Within rev-vdW-DF2, the elementary step CH2OH* + * → HCHO* + H* on Mo(321) (remark: not checked against measurements) is found to have an energy of reaction with all species adsorbed separately of -1.25 eV.
The reaction hexyne → C6H9* + H* (by C-H scission; hexyne = 3-hexyne) on Ru (0001), bare (1.01 nm² cell) was studied in optB88-vdW//r2SCAN+rVV10 (remark: not checked against measurements), where its reaction energy before product desorption, relative to the separated reactants, with the surface annealed equals -3.21 eV.
The reaction Ru(EtCp)2 → C14H17Ru* + H* (by C-H scission; Ru(EtCp)2 = bis(ethylcyclopentadienyl)ruthenium) at a full inhibitor layer of ethanol (bound by EtOH → C2H5O* + ½ H2; 4.7 per nm²), less one molecule per cell, on Cu (111), bare (1.48 nm² cell) was studied in rev-vdW-DF2//r2SCAN+rVV10 (remark: not checked against measurements; the inhibitors move aside, over an unknown barrier), where its E(adsorbed products) − E(separated reactants) equals 0.03 eV.
dissociation of adsorbed cyclo[CCCH2CHCCCHCH] into cyclo[CCCHCHCCCHCH]* and H* on Al/Ir-terminated IrAl(110) was studied in rev-vdW-DF2 (remark: not checked against measurements), where its energy of reaction with all species adsorbed separately equals -0.07 eV.
Within r2SCAN+rVV10//rev-vdW-DF2, CHC* dissociation into CH* and C* on Rh(111) (remark: not checked against measurements; the slab's lower magnetic state isn't used) is found to have an energy of reaction with all species adsorbed separately of -0.57 eV.
Within RPBE//rev-vdW-DF2, the reaction cyclo[C(CH2CH3)(Si)CHCHCHCH]* → (EtCp)* + Si* on Ni/Si-terminated NiSi(010) (axes b < a < c) (remark: not checked against measurements) is found to have an energy of reaction with all species adsorbed separately of -0.47 eV.
Within rev-vdW-DF2, the reaction HCHO* → CH2* + O* on Co/Si-terminated CoSi(100) (remark: not checked against measurements) is found to have an energy of reaction with all species adsorbed separately of -0.47 eV.
Ti(CH3)Cl(ads) → TiCl(ads) + CH3(ads) on Al3Ti(110) with Al termination was studied in r2SCAN+rVV10//rev-vdW-DF2 (remark: this method puts whole depositions too far uphill), where its energy of reaction with all species adsorbed separately equals 0.43 eV.
The reaction O-Mo(NtBu)2(NMe2)* + O → O-Mo(NtBu)2(NMeCH2)* + OH (hydrogen abstraction by a radical; following O-H* + Mo(NtBu)2(NMe2)2 → O-Mo(NtBu)2(NMe2)* + HNMe2; the grafted Mo is bonded to one O of the surface) on hydroxylated α-cristobalite SiO2(101) with 4.9 single silanols per nm² (1.63 nm² cell) was studied in rev-vdW-DF2//r2SCAN+rVV10 (remark: not checked against measurements), where its energy of reaction between isolated reactants and isolated products equals -0.82 eV and its best-site reaction energy including product desorption, from separated reactants to separated products (best of the sites found) equals -0.91 eV.
The reaction BH* → B* + H* (decomposition of an adsorbed fragment; the group's H moves to a surface Ge atom that is three or more bonds from its site) bridging neighbouring atoms of two dimers in one row (Ge and Ge) on Ge-terminated Si(001)-(2×1), clean apart from the reaction site, with Ge as the top atomic layer (2.36 nm² cell) was studied in RPBE//r2SCAN+rVV10 (remark: not checked against measurements; the reference surface relaxed to a lower form; the surface rearranged as it relaxed), where its E_rxn to the product, at the best site located equals 0.85 eV.
the reaction Ir(cyclo[CCH2CH2CHCHCH2CH2CH])(Cp)* → Ir(Cp)* + cyclo[CCH2CH2CHCHCH2CH2CH]* on Ir(211) was studied in optB88-vdW//rev-vdW-DF2 (remark: this method puts whole depositions too far uphill), where its energy of reaction with all species adsorbed separately equals -0.66 eV.
O2* → 2 O* on Co/Si-terminated CoSi2(110) was studied in optB88-vdW//rev-vdW-DF2 (remark: not checked against measurements), where its energy of reaction with all species adsorbed separately equals -4.48 eV.
Within rev-vdW-DF2//r2SCAN+rVV10, the reaction MoF6 → MoF5* + F* at a full inhibitor layer of butanethiol (bound by BuSH → C4H9* + S* + ½ H2; 2.7 per nm²), less one molecule per cell, on W (110), bare (1.48 nm² cell) (remark: not checked against measurements) is found to have an E(adsorbed products) − E(separated reactants) of -3.60 eV.
CCHCHCHC* dissociation to CCHCHCC* and H* on the Al/Ni-terminated NiAl(110) surface at a preadsorbed O coverage of 8.5 nm⁻² (0.94 nm² cell) was studied in rev-vdW-DF2 (remark: not checked against measurements; the layer rearranges into a higher form than its reference, and a lower one may exist), where its energy of reaction with all species adsorbed separately equals 1.35 eV.
the elementary step CH2CHCH2O* + * → CHCHCH2O* + H* on Co(0001) was studied in r2SCAN+rVV10//rev-vdW-DF2 (remark: not checked against measurements), where its energy of reaction with all species adsorbed separately equals 0.24 eV.
the reaction TiI4* → TiI3* + I* on N/Ti-terminated TiN(100) was studied in RPBE//rev-vdW-DF2 (remark: this method puts whole depositions too far uphill; an adsorbed state has a lower form, perhaps behind a barrier), where its energy of reaction with all species adsorbed separately equals -0.90 eV.